Calculations on Cu4NH [P-43m] (+2.4% biaxial strain in the (001) plane) with PBE+D3(BJ) yield a frequency of the lowest Γ-point optical mode (negative values denote imaginary frequencies) of 45.50 1/cm.
With LDA, we obtain for triclinic Ga2ScAlO6 [P1, No. 1] ((100)-plane biaxial strain: +0.5%) an electron effective mass of 0.35 m_e.